Computed values

Os2 Si2 Yb1 [I4/mmm], neutral Yb-site vacancy (VYb), Yb-rich / DFT-r2SCAN / formation energy 4.37 eV
perovskite CuSeO₃, neutral Cu-site vacancy (VCu), Cu-rich / DFT-r2SCAN / formation energy 3.25 eV
B3 Ca1 Mo1 [P2₁/m], neutral Ca-site vacancy (VCa), Ca-rich / DFT-r2SCAN / formation energy 2.22 eV
rock-salt HgSe [Fm-3m], neutral Se vacancy, Se-rich / DFT-r2SCAN (remark: Another defect let the crystal relax to a form that is 8 meV per atom lower, so the crystal may be unstable, though in a metal so small a gain may come from the sampling of k-points) / formation energy 0.30 eV
B12 Ba1 H12 [P31c], neutral B-site vacancy (VB), site 6c at 0.21 0.7 0.26, B-rich / DFT-r2SCAN / formation energy 3.90 eV
B2 Mg2 Rh5 Zn1 [P4/mbm], neutral Zn-site vacancy (VZn), Zn-rich / DFT-r2SCAN / formation energy 2.53 eV
B1 Ni2 [I4/mcm], neutral Ni-site vacancy (VNi), Ni-rich / DFT-r2SCAN / formation energy 1.48 eV
Ge1 Ni2 Si1 [P2₁/m], neutral Ge-site vacancy (VGe), Ge-rich / DFT-r2SCAN / formation energy 1.35 eV
Mo2 S3 Se1 [P3m1], neutral S-site vacancy (VS), site 1a at 0 0 0.37, S-rich / r2SCAN+rVV10 / formation energy 3.19 eV
luzonite-type InGa₃N₄, neutral N-site vacancy (VN), N-rich / DFT-r2SCAN / formation energy 2.22 eV
CrVO4-type InVO₄, neutral In-site vacancy (v(In)), In-rich / DFT-r2SCAN / formation energy 9.82 eV
Ge1 In4 Sb2 Te1 [I4̄2m], neutral In-site vacancy (VIn), In-rich / r2SCAN+rVV10 / formation energy 2.50 eV
F2 La2 O1 Se1 [R3̄m], neutral Se-site vacancy (VSe), Se-rich / DFT-r2SCAN / formation energy 5.01 eV
B1 Ni2 Rh4 Sn2 [I4/mmm], neutral Rh-site vacancy (VRh), Rh-rich / DFT-r2SCAN / formation energy 1.30 eV
Cd1 Hg1 S2 [P4̄m2], neutral S-site vacancy (VS), S-rich / r2SCAN+rVV10 / formation energy 1.94 eV
Ba2 Ir3 O9 [I23], neutral Ir-site vacancy (VIr), Ir-rich / DFT-r2SCAN / formation energy 3.76 eV
orthorhombic perovskite YGaO₃, neutral O-site vacancy (VO), site 4c at 0.47 0.25 0.61, O-rich / DFT-r2SCAN / formation energy 5.86 eV
Al2 B24 C1 [Pnn2], neutral Al-site vacancy (VAl), site 2b at 0 0.5 0.31, Al-rich / DFT-r2SCAN (remark: Another defect let the crystal relax to a form that is 3 meV per atom lower, so the crystal may be unstable, though in a metal so small a gain may come from the sampling of k-points) / formation energy -4.87 eV
Ba2 Si1 [Pnma], neutral Ba-site vacancy (VBa), site 4c at 0.02 0.25 0.17, Ba-rich / DFT-r2SCAN / formation energy 1.76 eV
Ge1 Si1 Ti1 [C2/c], neutral Ge-site vacancy (VGe), Ge-rich / DFT-r2SCAN / formation energy 1.75 eV
Li1 N3 [C2/m], neutral Li-site vacancy (VLi), Li-rich / DFT-r2SCAN / formation energy 2.44 eV
In2 O6 Te1 [P321], neutral In-site vacancy (VIn), site 3f at 0.71 0 0.5, In-rich / DFT-r2SCAN / formation energy 10.14 eV
As1 Mg1 Na1 [P4/nmm], neutral As-site vacancy (VAs), As-rich / DFT-r2SCAN / formation energy 3.96 eV
chalcopyrite CuBSe2 [I-42d], neutral B vacancy, B-rich / DFT-r2SCAN / formation energy 0.69 eV